## wurtzite GaN [P63mc], Mn on Ga's site next to a vacancy of Ga, net spin 4 μB at charge +1 and 5 μB at charge 0
DD-r2SCAN results
remark: the spin is unsure; such values missed their lab check
emission width at 0 K (electron capture at charge +1): 0.54 eV

## amorphous In-Ga-Zn oxide (In:Ga:Zn = 1:1:2), O atom (neighbours Ga at 1.86 Å (which has 4 O), Zn at 1.91 Å (4 O), In at 2.13 Å (3 O); 3.41 Å from the defect) at an O vacancy (charge 0; the missing O was bonded to 1 In, 1 Ga and 2 Zn; nearest metals In at 1.5 Å, Zn at 2.2 Å, Zn at 2.3 Å, Ga at 2.7 Å and Zn at 3.5 Å)
LAK ΔSCF on r2SCAN geometries results
remark: not checked against measurements; a learned potential made the glass
core-level O 1s binding-energy shift (relative to its element's mean in the defect-free film): -0.48 eV

## the gas-phase dissociation Zn(dmae)⁺ → Zn + dmae⁺ (rearranged), dmae: 2-dimethylaminoethoxo
ωB97M-V//ωB97X-D3(BJ) results
remark: not checked against measurements; the ion is at best metastable
dissociation energy at 0 K: -0.10 eV

## wurtzite AlN co-doped with Be (16.7% of cation sites) and Zr (16.7% of cation sites), zero stress, one Al32Be8Zr8N48 special quasirandom structure (SQS)
r2SCAN+rVV10 results
mean Born effective charge of Al (perpendicular to c): 2.62 e
mean Born effective charge of Al (along c): 2.78 e
mean Born effective charge of Be (perpendicular to c): 1.85 e
mean Born effective charge of Be (along c): 1.89 e
mean Born effective charge of Zr (perpendicular to c): 3.87 e
mean Born effective charge of Zr (along c): 4.43 e

## B in place of one Si atom 3.5 Å below the Ni-terminated δ-Ni2Si(100) surface, axes b < a < c
rev-vdW-DF2 results
remark: this method missed its lab check on pure metals; the clean slab may be magnetic
substitution energy (B taken from gaseous BH3 minus 3/2 H2, Si returned to solid Si): 0.16 eV

## tetragonal (P42/nmc) Hf0.5Zr0.5O2 with Y on 6.25% of the cation sites and compensating vacancies on 1.56% of the O sites, clamped to the polar phase's (001) plane at -1% biaxial strain, in its own lowest orientation, one quasi-random Hf15Zr15Y2O63 cell
LDA results
remark: not checked against measurements
shortest edge of the pseudocubic cell: 4.962 Å
middle edge of the pseudocubic cell: 5.049 Å
longest edge of the pseudocubic cell: 5.155 Å

## polar Pca2₁ Hf0.5Zr0.5O2 with cation-site Y and anion-site H fractions of 3.12% and 1.56% respectively, zero stress, one Zr16Hf15YO63H special quasirandom structure (SQS)
r2SCAN+rVV10 results
density: 8.074 g/cm³
effective polar phonon frequency: 311 cm-1

## InGaZnO4 in a low-density amorphous state at 4.75 g/cm³, O atom (bonded to 2 In and 1 Zn; 3.26 Å from the defect) at interstitial H (charge -1; as H on metal; nearest metals Zn at 1.6 Å, In at 2.5 Å, Zn at 2.7 Å, Zn at 3.0 Å and In at 3.1 Å)
LAK on r2SCAN geometries results
remark: such values missed their lab check; a learned potential made the glass; usually not the lowest form at this charge; includes a lasting rearrangement of the glass
quadrupole coupling C_Q of ¹⁷O: 4.19 MHz